r2SCAN run on oxygen vacancy after H addition in the near-interface region of Al2O3 (amorphous) on In2O3(001) (bixbyite), 0.1 Å into the amorphous Al2O3 from interface 1 (remark: one site in one model; one charge is only metastable; the passivant doesn't stay bonded at the defect; the same calculation in HSE06 missed its lab check) finished: charge-transition level (+3/+2) above the valence band edge of bixbyite In2O3 = 1.75 eV, charge-transition level (+3/+1) above the valence band edge of bixbyite In2O3 = 1.69 eV